DFT results

With harmonic transition-state theory on optB88-vdW//rev-vdW-DF2, we obtain for Al(CH3)2Cl* → Al(CH3)2* + Cl* on Mo(111) (remark: the same calculation in rev-vdW-DF2 missed its lab check on barriers) a log10 of the rate constant of the forward reaction in s⁻¹ at 200 °C of 9.3, a log10 of the rate constant of the forward reaction in s⁻¹ at 300 °C of 9.8, a log10 of the rate constant of the forward reaction in s⁻¹ at 400 °C of 10.2, a base-10 logarithm of the per-site reverse rate constant in s⁻¹ at 300 °C and unit coverages of 8.8 and a log10 of the reaction probability per gas-surface collision at 300 °C of 0.0.
With harmonic transition-state theory on optB88-vdW//rev-vdW-DF2, we obtain for the reaction CH3C(CH2)CHC(CH2)(CH3)O* → dmpd* + O* on Ru(10-15) (dmpd: 2,4-dimethylpentadienyl) (remark: the same calculation in rev-vdW-DF2 missed its lab check on barriers) a log10 of the rate constant of the forward reaction in s⁻¹ at 200 °C of 7.9, a log10 of the rate constant of the forward reaction in s⁻¹ at 300 °C of 8.9, a log10 of the rate constant of the forward reaction in s⁻¹ at 400 °C of 9.6 and a base-10 logarithm of the per-site reverse rate constant in s⁻¹ at 300 °C and unit coverages of -7.7.